First-principles data

Sn2TaS2 [R3m] by r2SCAN, from the optical spectrum => ωp,intra 5.48 eV
yttrium palladium germanide (YPdGe2) [Immm] by r2SCAN => signed spin polarisation of the current (majority +, minority −) 0.0 %, smallest principal plasma frequency 2.58 eV, ωp (maximum over directions) 4.34 eV, ρ × λ 21.4 10⁻¹⁶ Ω m², ρλ along the best axis 16.0 10⁻¹⁶ Ω m², ρ × λ (worst-case axis) 35.9 10⁻¹⁶ Ω m²
thallium tantalum sulfide (TlTa2S4) [R-3m] by r2SCAN+rVV10 => formation energy from the elements -1.09 eV per atom
intermetallic BaAl2 [Fd-3m] by r2SCAN => spectral bandwidth of optical hyperbolicity 0.00 eV, CIE 1976 a,b chroma 3, L* 80, a* (CIE 1976 L*a*b*) 3, colour coordinate b* -2, minimum plasma energy over polarizations 4.88 eV
Be4SiC3 [R-3m] by r2SCAN => formation energy from the elements -0.04 eV per atom
1T-SnSe2 [P-3m1] by strained cells' levels (r2SCAN, without spin-orbit coupling) => deformation potential constant E1 for electrons 2.0 eV
mercury indium fluoride (HgInF4) [P-1] by HSE06, on the structure from r2SCAN, of the electrons alone, at long wavelengths => Δn (HSE06) 0.237, HSE06 refractive index 1.606
lithium calcium antimonide (LiCaSb) [Pnma] by HSE06 => calculated Eg^dir 1.17 eV
intermetallic YPd2Cu3 [P6/mmm] by PBE => formation energy from the elements -0.46 eV per atom
Hf5Ni5Al3Sb2 [C2] by r2SCAN => signed spin polarisation of the current (majority +, minority −) 0.0 %, smallest principal plasma frequency 1.05 eV, ωp (maximum over directions) 1.27 eV, ρ × λ 38.3 10⁻¹⁶ Ω m², ρλ along the best axis 34.5 10⁻¹⁶ Ω m², ρ × λ (worst-case axis) 46.1 10⁻¹⁶ Ω m²
intermetallic KPb2 [Fd-3m] by r2SCAN => magnetization M 0.00 Bohr magnetons per atom
Rb3Lu(PO4)2 [P-3m1] by r2SCAN => calculated Eg^dir 5.75 eV
lithium titanium sulfide (Li2Ti3S6) [R-3] by r2SCAN+rVV10, from the optical spectrum => ωp,intra 3.31 eV
cobalt copper silicide (CoCuSi4) [R-3m] by anisotropic Eliashberg theory in PBEsol => Tc obtained by solving the anisotropic Eliashberg equations 0.5 K
technetium ruthenium silicide (Tc2RuSi2) [I4/mmm] by r2SCAN => calculated band-gap energy 0.00 eV
CaPaPt2P2 [P-3m1] by r2SCAN => maximum on-site magnetic moment 0.51 Bohr magnetons, magnetisation μ0M 0.09 T, absolute value of the spin polarization at EF 21 %, FM stabilisation energy against the most favourable competing order 6 meV per magnetic atom
K3SbS4 [I-43m] by r2SCAN+rVV10 => lowest optical phonon frequency 70 1/cm, ω_max(Γ) with LO–TO splitting 378 1/cm
ZrNb [P4/nmm] by PET-OMAD => (∂P/∂T)_V at 300 K (MLIP) 2.80 MPa/K
perovskite NaUO3 by r2SCAN => magnetization M 0.00 Bohr magnetons per atom
PaBO4 [I41/amd] by an independent-particle absorption spectrum (r2SCAN, shifted to HSE06's gap) => high-frequency dielectric constant ε∞ in the independent-particle approximation 4.53, long-wavelength birefringence in the independent-particle approximation 0.064, independent-particle refractive index in the long-wavelength limit 2.13, birefringence Δn at 589 nm for a photon energy below the direct gap 0.063, refractive index at 589 nm (for photon energies below the direct gap) 2.19, polarization anisotropy of the absorption onset 0.05 eV
CsIO3 [R3m] by at 0 K, r2SCAN => max. clamped EO coefficient rij 4.66 pm/V, clamped n³r along the optimal direction 25.9 pm/V, largest clamped electro-optic figure of merit n³r/ε with ε along the field 4.20 pm/V
1H-CaAlSi by BEEF-vdW => mass per unit volume 2.35 g cm⁻³, N(EF) 0.35 per eV per atom
Sr2TaCu3P4 [P-3m1] by r2SCAN+rVV10 => magnetization M 0.00 Bohr magnetons per atom
barium magnesium bismuth antimonide (BaMgBiSb) [P4/nmm] by HSE06 with spin-orbit coupling => HSE06 band gap including spin–orbit coupling 0.06 eV
LiLa2HO3 [Immm] by G0W0 with spin-orbit coupling => calculated band-gap energy 3.87 eV
indium germanide (InGe7) [P-43m] by isotropic Eliashberg theory in PBEsol => isotropic Eliashberg Tc 1.6 K
tetragonal PtS, temperature: 300 by r2SCAN => maximum directional lattice thermal conductivity at 300 K from the Boltzmann transport equation with r2SCAN 75.86 W/m-K, average LTC at 300 K excluding isotope scattering, from r2SCAN Boltzmann transport calculations 78.82 W/m-K, relative weight of four-phonon processes in the scattering of heat-conducting phonons at 300 K (r2SCAN Boltzmann transport) 9 %, Λ50 at 300 K (phonon BTE, r2SCAN) 186.1 nm
SnP2S6 [C2] by r2SCAN+rVV10 => frequency of the softest optical mode at the Brillouin-zone center 12 1/cm, ω_max(Γ) with LO–TO splitting 613 1/cm
ZrSeS [P3m1] by HSE06+D3 => calculated Eg^dir 1.92 eV, mass per unit volume 4.95 g cm⁻³, energy relative to the most stable decomposition products 1 meV atom⁻¹
Cd(OH)Br [C2/m] by DD-r2SCANH with spin-orbit coupling => calculated band-gap energy 4.86 eV
Hg2Nb2O6Se [Fd-3m] by r2SCAN => magnetization M 0.00 Bohr magnetons per atom
MgSb [P63/mmc] by r2SCAN => solar absorptance of a flat surface 35 %, localized surface plasmon resonance quality factor −ε1/ε2 at 250 nm 0.46, reflectance at 250 nm 51 %, daylight transmittance at a film thickness of 10 nm 66 %, reflectance contrast between polarisations at 250 nm 9 points, intermediate principal plasma energy normalized to the largest 0.69